We ran WC on HfZrC2 in C2/m and found that its density of states within about 0.4 eV of the Fermi level is 0.156 states/eV per atom.